When Sn substituting for Ga in YPdGa2 [Cmcm] (1 in 16) is calculated with PBEsol, the energy of substitution is 0.1 eV.